First-principles data

A 2D slab of ordered Sn0.5Ge0.5S0.5Se1.5 (Cm) (2 monolayers) was studied in PBEsol+D3(BJ) (remark: doubtful), where its E_vac − E_CBM equals 5.56 eV.

Within r2SCAN+SOC, the (100) surface of Au5Zn2 (C2/c) (12.7 Å film) (remark: doubtful: it includes the strain energy of another functional's geometry) is found to have a surface energy per unit area of 1.23 J/m^2.

A silicon-on-carbon substitution in Y2CS (P63/mmc) (1/8 substitution) was studied in GGA-PBEsol, where its substitutional energy equals 0.83 eV.

Within optB88-vdW, a gallium-on-platinum substitution in Pt3In2 (P63/mmc) (1/24 substitution) (remark: doubtful: it includes the strain energy of another functional's geometry) is found to have a substitutional energy of 0.49 eV.

An aluminum-on-gallium substitution in SrGaSi (P-6m2) (1/8 substitution) was studied in r²SCAN, where its density of states N(E) averaged over approximately E_F ± 0.4 eV equals 0.336 states/eV per atom.

Within HISS, the (100) surface of Ga2BN2P (Imm2) (6.4 Å film) is found to have a theoretical min. direct gap of 3.260 eV.

A neutral hydrogen interstitial defect in ordered In0.375Ga0.5Al0.125As (Amm2) (32-atom supercell, elemental reference states) was studied in SCAN+rVV10 (remark: doubtful: it includes the strain energy of another functional's geometry), where its defect formation energy equals 1.54 eV.

Sc4AsTe2Se2 (C2/m) was studied in WC, where its density of states N(E) averaged over approximately E_F ± 0.4 eV equals 0.380 states/eV per atom.

The (110) face of wolframite-type magnesium molybdate (t_film = 7.2 Å) was studied in GGA-PBEsol, where its E_vac − E_CBM equals 4.46 eV.

Within HSE, neutral tantalum on the niobium site in Ta4NbMo3 (Pmmm) (supercell size: 32 atoms) is found to have a density of states N(E) averaged over approximately E_F ± 0.4 eV of 0.793 states/eV per atom.

A neutral gold vacancy in BaAu2O2 (I41/amd) (30-atom supercell, elemental reference states) was studied in r²SCAN, where its defect formation energy equals 0.88 eV.

Within r²SCAN, an oxygen-on-nitrogen substitution (site 5 of 6) in HfZr4NbN6 (P3m1) (1/18 substitution) is found to have a density of states N(E) averaged over approximately E_F ± 0.4 eV of 0.333 states/eV per atom.

The (10-10) face of MgLaPd (P-62m) (t_film = 19.8 Å) was studied in HSE, where its E_vac − E_F equals 2.72 eV.

Within HISS, MgLaNO (Pca21) is found to have a theoretical min. direct gap of 3.005 eV.

The (100) face of ordered Ga0.6Al0.4As (I-4m2) (t_film = 4.0 Å) was studied in HSE03, where its theoretical min. direct gap equals 2.331 eV. Experimentally, Ga0.6Al0.4As (alloy, F-43m) has a band gap of 1.92 eV (film, 296 K, band-edge photoluminescence peak energy, composition by AES).

An oxygen-on-phosphorus substitution (site 5 of 5) in ordered Ga0.4Al0.6P (Cm) (1/15 substitution) was studied in GGA-PBEsol (remark: doubtful: the moment doesn't fit the electron count, so bands are partly filled on this k-mesh), where its theoretical largest energy gap near the Fermi level equals 0.448 eV and its theoretical E_LUMO − E_HOMO equals 0.000 eV.